Relaxed structures from a DFT study of Mg on Hf's site next to Nb on Hf's site in HfO2 (P21/c)

They can include metastable forms and reference structures, such as a clean host or a free molecule. Learned potentials proposed many of the starting structures, and made any amorphous part.

A periodic cell (Hf46MgNbO96, charge -1), relaxed in r2SCAN:
144
Lattice="-4.2421 10.3633 -5.2226 4.2421 10.3633 5.2226 11.0983 -5.1817 -5.2226" pbc="T T T"
Hf 7.735 7.517 -8.878
O 6.084 6.508 -8.023
O 6.65 3.927 -7.756
O 6.663 9.129 -7.716
O 8.479 1.75 -7.004
O 3.366 6.919 -7.012
O 8.452 6.925 -7.016
Hf 5.132 2.851 -6.75
Hf 5.144 7.932 -6.735
Hf -0.022 7.987 -6.745
Hf 7.31 0.218 -6.315
Mg 7.349 5.344 -6.293
Hf 2.2 5.405 -6.307
Hf 2.22 10.577 -6.309
Hf 7.309 10.583 -6.31
O 9.032 -0.86 -6.036
O 3.914 4.328 -6.042
O 9.101 4.34 -5.95
O -1.191 9.494 -6.034
O 3.932 9.49 -6.032
O 9.043 9.533 -6.045
O 10.857 -3.858 -5.361
O 5.734 1.317 -5.341
O 10.858 1.35 -5.331
O 0.618 6.519 -5.334
O 5.771 6.522 -5.288
O 10.839 6.496 -5.325
O 0.633 11.701 -5.341
O 5.735 11.703 -5.333
O 10.842 11.709 -5.328
O 6.214 3.807 -5.099
O 1.12 9.027 -5.102
O 6.248 9.038 -5.108
O 8.056 0.885 -4.419
O 2.938 6.048 -4.41
O -2.171 11.225 -4.425
O 2.94 11.23 -4.412
O 8.045 11.223 -4.401
O 8.163 6.021 -4.291
Nb 9.684 4.94 -4.159
Hf 4.702 4.979 -4.168
Hf 9.769 -0.226 -4.124
Hf -0.456 10.147 -4.134
Hf 4.659 10.137 -4.142
Hf 9.775 10.147 -4.136
Hf 9.786 15.346 -4.11
Hf 6.84 2.365 -3.726
Hf 11.989 2.38 -3.695
Hf 1.763 7.546 -3.694
Hf 6.866 7.548 -3.714
Hf 11.976 7.545 -3.71
Hf 1.753 12.742 -3.696
Hf 6.886 12.739 -3.686
Hf 11.969 12.775 -3.682
O 8.577 -1.701 -3.415
O 3.495 3.461 -3.428
O 8.616 3.482 -3.449
O -1.628 8.649 -3.403
O 3.483 8.637 -3.415
O 8.604 8.621 -3.443
O -1.633 13.816 -3.43
O 3.485 13.817 -3.43
O 8.578 13.837 -3.424
O 10.406 6.394 -2.767
O 5.305 1.258 -2.735
O 10.407 1.27 -2.724
O 0.191 6.432 -2.72
O 5.302 6.435 -2.708
O 0.189 11.614 -2.724
O 5.303 11.615 -2.723
O 10.421 11.61 -2.72
O 5.301 16.803 -2.729
O 5.785 -1.25 -2.494
O 0.68 3.922 -2.494
O 5.812 3.929 -2.499
O 10.87 3.94 -2.523
O 0.685 9.105 -2.482
O 5.806 9.098 -2.51
O 10.904 9.094 -2.496
O 0.68 14.288 -2.502
O 5.788 14.293 -2.498
O 2.511 1.728 -1.809
O 7.62 1.739 -1.813
O 12.709 1.754 -1.788
O 2.499 6.907 -1.789
O 7.597 6.925 -1.785
O 12.709 6.915 -1.801
O 2.499 12.09 -1.801
O 7.622 12.099 -1.795
O 2.494 17.267 -1.798
Hf -0.891 2.806 -1.52
Hf 4.226 2.818 -1.531
Hf 9.344 2.801 -1.508
Hf -0.893 8.003 -1.506
Hf 4.226 7.988 -1.521
Hf 9.327 7.986 -1.531
Hf -0.962 13.133 -1.532
Hf 4.22 13.175 -1.524
Hf 1.327 0.223 -1.095
Hf 1.32 5.393 -1.078
Hf 6.435 5.402 -1.085
Hf 11.553 5.397 -1.092
Hf 1.319 10.585 -1.081
Hf 6.448 10.591 -1.099
Hf 1.307 15.755 -1.08
O 3.049 4.319 -0.809
O 8.164 4.32 -0.823
O 13.27 4.324 -0.817
O 3.046 9.499 -0.811
O 8.167 9.498 -0.821
O 3.041 14.682 -0.812
O 4.864 6.519 -0.102
O 9.971 6.515 -0.133
O 4.874 11.702 -0.12
O 0.234 3.844 0.119
O 5.359 3.85 0.111
O 10.471 3.842 0.106
O 5.363 9.028 0.106
O 10.472 9.026 0.113
O 0.239 14.204 0.119
O 5.352 14.214 0.114
O 0.252 19.399 0.094
O 0.25 9.053 0.152
O 2.06 6.043 0.825
O 7.176 6.039 0.817
O 12.269 6.042 0.807
O 2.078 11.24 0.805
O 7.177 11.222 0.808
O 2.053 16.414 0.822
Hf 3.784 4.956 1.101
Hf 8.903 4.967 1.085
Hf 8.901 10.141 1.084
Hf 3.795 10.15 1.081
Hf 3.77 15.332 1.091
Hf 5.998 7.551 1.527
Hf 11.129 7.56 1.528
Hf 6.016 12.748 1.519
O 2.614 8.643 1.799
O 7.723 8.63 1.794
O 2.607 13.815 1.8
O 4.421 6.439 2.507
O 4.437 11.624 2.488
O 4.927 9.109 2.715
Hf 3.35 8.001 3.705

A periodic cell (Hf46MgNbO96, charge -2, net moment 1 μB), relaxed in r2SCAN:
144
Lattice="-4.2421 10.3633 -5.2226 4.2421 10.3633 5.2226 11.0983 -5.1817 -5.2226" pbc="T T T"
Hf 7.732 7.562 -8.917
O 6.17 6.425 -7.941
O 6.683 3.923 -7.732
O 6.666 9.101 -7.707
O 8.492 1.74 -7.031
O 3.377 6.9 -7.018
O 8.479 6.907 -7.023
Hf -0.006 8.005 -6.75
Hf 5.116 2.797 -6.715
Hf 5.1 7.99 -6.742
Hf 7.301 0.259 -6.267
Hf 2.206 5.397 -6.298
Hf 7.301 5.372 -6.287
Hf 7.307 10.583 -6.311
O 9.029 -0.868 -6.047
O 3.9 4.296 -6.028
O 9.067 4.339 -6.028
O -1.195 9.506 -6.034
O 3.928 9.497 -6.039
O 9.033 9.5 -6.028
O 5.652 1.268 -5.413
O 10.845 -3.844 -5.333
O 10.859 1.343 -5.335
O 0.623 6.512 -5.334
O 5.754 6.521 -5.33
O 10.858 6.533 -5.345
O 0.628 11.703 -5.32
O 5.751 11.692 -5.328
O 10.859 11.702 -5.348
O 6.223 3.857 -5.14
O 1.112 9.021 -5.111
O 6.237 9.03 -5.104
O 8.031 0.852 -4.421
O 2.945 6.042 -4.409
O 8.097 6.084 -4.417
O -2.181 11.23 -4.408
O 2.926 11.213 -4.394
O 8.062 11.239 -4.413
Hf 9.707 -0.183 -4.144
Hf 4.698 4.925 -4.133
Nb 9.752 4.919 -4.134
Hf -0.445 10.149 -4.139
Hf 4.655 10.149 -4.139
Hf 9.782 10.15 -4.124
Hf 9.768 15.322 -4.132
Hf 11.979 2.378 -3.694
Hf 1.767 7.545 -3.706
Hf 11.955 7.531 -3.697
Hf 6.885 7.556 -3.697
Hf 1.76 12.731 -3.7
Hf 6.88 12.738 -3.696
Hf 11.992 12.742 -3.703
Mg 6.941 2.433 -3.647
O 8.608 -1.752 -3.426
O 3.467 3.456 -3.428
O 8.688 3.479 -3.417
O -1.623 8.642 -3.423
O 3.485 8.632 -3.428
O 8.589 8.666 -3.409
O -1.634 13.82 -3.424
O 3.484 13.814 -3.425
O 8.6 13.821 -3.418
O 5.255 1.245 -2.688
O 10.429 1.251 -2.719
O 0.189 6.433 -2.725
O 10.373 6.441 -2.714
O 5.301 6.46 -2.736
O 0.186 11.619 -2.723
O 5.293 11.626 -2.727
O 10.43 11.636 -2.747
O 5.302 16.803 -2.72
O 5.821 -1.26 -2.5
O 0.668 3.924 -2.498
O 10.952 3.92 -2.497
O 5.766 3.971 -2.486
O 0.688 9.108 -2.5
O 5.79 9.118 -2.499
O 10.902 9.111 -2.493
O 0.678 14.288 -2.497
O 5.79 14.292 -2.495
O 2.488 1.741 -1.793
O 7.629 1.735 -1.75
O 12.74 1.72 -1.803
O 2.495 6.911 -1.796
O 7.607 6.914 -1.798
O 12.716 6.896 -1.803
O 2.496 12.095 -1.794
O 7.599 12.095 -1.8
O 2.503 17.282 -1.79
Hf 4.267 2.794 -1.557
Hf -0.904 2.812 -1.522
Hf 9.303 2.805 -1.538
Hf -0.883 7.987 -1.523
Hf 4.224 7.987 -1.529
Hf 9.335 8.001 -1.513
Hf -0.903 13.169 -1.52
Hf 4.225 13.167 -1.524
Hf 1.328 0.231 -1.086
Hf 6.453 0.262 -1.125
Hf 1.33 5.385 -1.077
Hf 6.431 5.396 -1.103
Hf 11.536 5.389 -1.096
Hf 1.314 10.585 -1.08
Hf 6.45 10.58 -1.083
Hf 1.325 15.764 -1.095
O 3.053 4.316 -0.814
O 8.162 4.337 -0.805
O 13.277 4.315 -0.815
O 3.049 9.503 -0.818
O 8.137 9.481 -0.8
O 3.048 14.684 -0.819
O 4.868 6.516 -0.119
O 9.977 6.513 -0.106
O 4.86 11.696 -0.114
O 0.241 3.849 0.111
O 5.367 3.844 0.118
O 10.472 3.848 0.118
O 0.252 9.035 0.106
O 5.354 9.024 0.113
O 10.473 9.013 0.116
O 0.246 14.215 0.118
O 5.348 14.204 0.116
O 0.247 19.394 0.108
O 2.069 6.047 0.815
O 7.176 6.046 0.825
O 12.288 6.038 0.811
O 2.069 11.227 0.811
O 7.161 11.219 0.823
O 2.065 16.408 0.808
Hf 3.79 4.96 1.078
Hf 8.9 4.966 1.088
Hf 3.787 10.146 1.083
Hf 8.945 10.205 1.098
Hf 3.778 15.319 1.09
Hf 6.026 7.567 1.524
Hf 11.114 7.554 1.523
Hf 6.003 12.733 1.529
O 2.622 8.629 1.792
O 7.739 8.65 1.807
O 2.6 13.807 1.792
O 4.443 6.439 2.491
O 4.422 11.616 2.499
O 4.928 9.113 2.724
Hf 3.356 7.993 3.693

A periodic cell (Hf46MgNbO96, charge -3, net moment 2 μB), relaxed in r2SCAN:
144
Lattice="-4.2421 10.3633 -5.2226 4.2421 10.3633 5.2226 11.0983 -5.1817 -5.2226" pbc="T T T"
Hf 7.737 7.51 -8.877
O 6.076 6.518 -8.041
O 6.648 3.925 -7.756
O 6.667 9.123 -7.72
O 8.488 1.711 -7.03
O 3.354 6.914 -7.012
O 8.462 6.92 -7.032
Hf 5.134 2.851 -6.747
Hf 5.143 7.929 -6.736
Hf -0.021 7.986 -6.748
Hf 7.313 0.221 -6.315
Hf 2.196 5.402 -6.3
Hf 2.215 10.568 -6.307
Hf 7.302 10.59 -6.315
Mg 7.404 5.33 -6.203
O 9.031 -0.882 -6.031
O 3.897 4.315 -6.038
O 9.097 4.274 -6.009
O -1.183 9.503 -6.047
O 3.93 9.482 -6.031
O 9.038 9.524 -6.035
O 10.867 -3.862 -5.365
O 5.735 1.311 -5.352
O 10.838 1.325 -5.327
O 0.612 6.518 -5.334
O 5.688 6.522 -5.308
O 10.888 6.554 -5.346
O 0.632 11.697 -5.338
O 5.735 11.701 -5.339
O 10.847 11.72 -5.331
O 6.195 3.8 -5.098
O 1.119 9.016 -5.117
O 6.256 9.03 -5.117
O 8.038 0.843 -4.411
O 2.923 6.03 -4.403
O -2.167 11.219 -4.426
O 2.932 11.209 -4.395
O 8.05 11.245 -4.413
O 8.074 6.056 -4.335
Hf 4.707 4.981 -4.169
Nb 9.801 4.954 -4.178
Hf 9.77 -0.23 -4.125
Hf -0.452 10.139 -4.135
Hf 4.675 10.131 -4.145
Hf 9.773 10.149 -4.127
Hf 9.788 15.345 -4.109
Hf 6.888 2.387 -3.707
Hf 11.966 2.398 -3.709
Hf 1.761 7.544 -3.694
Hf 6.908 7.496 -3.738
Hf 11.966 7.529 -3.699
Hf 1.754 12.732 -3.694
Hf 6.879 12.745 -3.7
Hf 11.971 12.773 -3.68
O 8.572 -1.709 -3.415
O 8.582 3.401 -3.396
O 3.491 3.459 -3.426
O -1.615 8.624 -3.436
O 3.49 8.621 -3.432
O 8.602 8.66 -3.413
O -1.633 13.821 -3.437
O 3.481 13.813 -3.429
O 8.568 13.851 -3.419
O 5.298 1.254 -2.725
O 10.412 1.255 -2.724
O 0.208 6.412 -2.727
O 5.301 6.435 -2.707
O 10.427 6.494 -2.662
O 0.189 11.613 -2.732
O 5.3 11.632 -2.734
O 10.408 11.624 -2.726
O 5.291 16.802 -2.715
O 5.788 -1.254 -2.499
O 0.687 3.916 -2.492
O 5.796 3.932 -2.487
O 10.953 3.906 -2.49
O 0.694 9.11 -2.526
O 5.787 9.131 -2.5
O 10.92 9.12 -2.493
O 0.678 14.284 -2.497
O 5.783 14.298 -2.495
O 2.508 1.733 -1.802
O 7.604 1.719 -1.773
O 12.733 1.73 -1.801
O 2.501 6.918 -1.787
O 7.588 6.944 -1.758
O 12.761 6.881 -1.81
O 2.504 12.097 -1.804
O 7.618 12.102 -1.803
O 2.491 17.275 -1.791
Hf 9.322 2.833 -1.551
Hf -0.883 2.804 -1.521
Hf 4.232 2.814 -1.532
Hf -0.894 8.018 -1.499
Hf 4.239 7.996 -1.533
Hf 9.34 7.981 -1.526
Hf -0.959 13.139 -1.528
Hf 4.217 13.17 -1.527
Hf 1.329 0.22 -1.097
Hf 1.319 5.401 -1.077
Hf 6.436 5.41 -1.089
Hf 11.54 5.403 -1.097
Hf 1.313 10.574 -1.082
Hf 6.454 10.591 -1.104
Hf 1.303 15.754 -1.077
O 3.051 4.324 -0.816
O 8.147 4.326 -0.798
O 13.274 4.318 -0.81
O 3.086 9.528 -0.838
O 8.167 9.518 -0.813
O 3.043 14.686 -0.819
O 4.863 6.522 -0.105
O 9.957 6.51 -0.093
O 4.884 11.706 -0.124
O 0.242 3.839 0.118
O 5.354 3.847 0.116
O 10.462 3.854 0.113
O 0.393 9.003 0.057
O 5.376 9.026 0.112
O 10.47 9.012 0.112
O 0.243 14.23 0.132
O 5.346 14.213 0.117
O 0.259 19.404 0.096
O 2.06 6.046 0.817
O 7.164 6.035 0.832
O 12.274 6.048 0.802
O 2.098 11.241 0.799
O 7.178 11.224 0.818
O 2.055 16.41 0.815
Hf 3.778 4.959 1.096
Hf 8.9 4.967 1.091
Hf 3.795 10.147 1.073
Hf 8.911 10.152 1.08
Hf 3.768 15.328 1.094
Hf 5.999 7.554 1.528
Hf 11.125 7.554 1.531
Hf 6.019 12.749 1.52
O 2.633 8.634 1.789
O 7.729 8.629 1.791
O 2.61 13.816 1.802
O 4.428 6.433 2.504
O 4.449 11.617 2.482
O 4.934 9.107 2.719
Hf 3.342 8.003 3.7
